## Ag2GeMgSe4 (I-4), pair: Ag Mg
PET-MAD, in a cluster expansion on structures that the potential relaxed and DFT didn't results
disordering temperature from a cluster expansion fitted to a machine-learning potential: 680 K
onset temperature of the fully disordered phase (ML-potential cluster expansion): 2280 K
cluster-expansion antisite content at 1000 K based on a machine-learning force field: 54.3 %
ordering energy from an MLIP-based cluster expansion: 23 meV per atom

## intermetallic Y2Co2Al (Immm)
DFT-r2SCAN results
remark: the magnetic order is undecided
highest magnetic moment on any atom: 1.49 μ_B
magnetisation μ_0M: 0.28 T
abs((N_↑ − N_↓)/(N_↑ + N_↓)) at E_F: 18 %
lowest energy among non-FM spin configurations, referenced to FM: 3 meV per magnetic atom